First-principles data

Calculations on a (100)-oriented slab of FePt<sub>8</sub> (around 8 Å thick, {110} surface in the parent cubic setting, substitutional Pd on the outermost Pt sites) with HSE06 yield a net magnetization of 0.8 μB per atom.
With HSE06, we obtain for Fe substituting for Rh in TiIr6Rh (Fm-3m) (1 in 4) (remark: doubtful) a ΔE<sub>sub</sub> of -0.4 eV.
With r2SCAN, we obtain for neutral interstitial O (O<sub>i</sub>) in orthorhombic SrCaHf<sub>2</sub>O<sub>6</sub> (No. 44) (cell size N<sub>atoms</sub> = 30) a largest host-atom relaxation distance of 0.565 angstrom.
With r2SCAN, we obtain for Pb substituting for Bi (next to 1 Bi, 6 Ca and 1 Zn) in Ca2Zn2Bi3 (P-1) (1 in 12) a unit-cell parameter a of 4.568 angstrom, a cell length b of 8.762 angstrom, a c of 10.50 angstrom, an average bond length at the dopant site (8 nearest neighbors) of 3.245 angstrom and a ΔV<sub>atom</sub>/V<sub>atom</sub> of -0.318 %.
Calculations on a neutral vacancy on the S sublattice (V<sub>S</sub>) (next to 1 Ta and 2 Zr) in monoclinic TaZrS<sub>4</sub> (No. 10) (24-atom cell, chemical potentials of the pure elements) with LDA (remark: doubtful: it includes the strain energy of another functional's geometry) yield a formation energy E<sub>f</sub> of 3.7 eV.
Calculations on a rhombohedral CsReF<sub>6</sub>(11-20) slab (No. 148) (12.1 Å slab) with HISS yield a net magnetization of 0.2 μB per atom.
With AM05, we obtain for orthorhombic Mg<sub>3</sub>PdAu<sub>5</sub>Zn<sub>3</sub> (No. 44) (remark: doubtful: it includes the strain energy of another functional's geometry) a formation energy referenced to the I4/mmm phases of MgPd<sub>2</sub>Zn and MgAu<sub>2</sub>Zn of 1.581 meV per atom.
With r2SCAN, we obtain for a tetragonal LaScRhSi<sub>2</sub>(100) slab (No. 119) (4.2 Å slab) a work function of 2.6 eV.